Computed values

Within DFT-PBEsol, a Hf2TiC3(10-10) slab [P-3m1, No. 164] (slab thickness = 8.3 Å) is found to have an average nearest-neighbor distance ⟨d_NN⟩ of 2.129 angstrom, a distance between the top and bottom atomic planes of the slab of 7.085 angstrom and a minimum atomic pair distance r_min of 2.031 angstrom.

a FeB-type HfSi(001) slab (slab thickness = 10.3 Å) was studied in DFT (LDA), where its average nearest-neighbor distance ⟨d_NN⟩ equals 2.526 angstrom, its distance between the top and bottom atomic planes of the slab equals 9.374 angstrom and its minimum atomic pair distance r_min equals 2.393 angstrom.

A (001)-oriented surface of ferrite (Fe) (slab thickness = 7.1 Å) was studied in DFT-PBE, where its average nearest-neighbor distance ⟨d_NN⟩ equals 2.453 angstrom, its distance between the top and bottom atomic planes of the slab equals 5.727 angstrom and its minimum atomic pair distance r_min equals 2.445 angstrom.

Within DFT-PBE, the (11-20) surface of MoSiC2 [P63mc] (4.7 Å film) is found to have an average nearest-neighbor distance ⟨d_NN⟩ of 1.870 angstrom, a distance between the top and bottom atomic planes of the slab of 3.259 angstrom and a minimum atomic pair distance r_min of 1.810 angstrom.